We ran DFT (r2SCAN) on an extra F atom in amorphous W4N (mean over cells, at the most stable site) (remark: a most stable site has a host atom moved to another place, and a lower one may have been missed; a learned potential made the glass) and found that its closest host-atom distance from F is 2.10 Å and its coordination number of F is 3.